Formula; Symmetry; Method; Mean hole mass [mₑ]
RbTaS3; P63mc; r2SCAN+rVV10, averaged at 300 K; 1.02